Formula & Symmetry & Method & Result \\
\hline
Al$_3$InBAs$_5$ & R3m & DFT (PBEsol) & G$_{VRH}$ 36.26 GPa; VRH-averaged elastic modulus E 93.32 GPa; elastic modulus C$_{11}$ 118.7 GPa; elastic modulus C$_{12}$ 49.19 GPa; elastic modulus C$_{13}$ 41.36 GPa; elastic modulus C$_{33}$ 159.1 GPa \\
Al$_2$Au$_2$Ni$_2$TaZr & P3m1 & PET-OMat-S (machine-learned potential) & B$_0$ 150 GPa \\
CoCu3Ti3Al & C222 & DFT (PBEsol) & formation energy per atom -0.11 eV per atom \\
cesium iridium fluoride Cs$_2$IrF$_6$ & Fm$\bar{3}$m & AM05 & net spin moment 0.11 μB per atom \\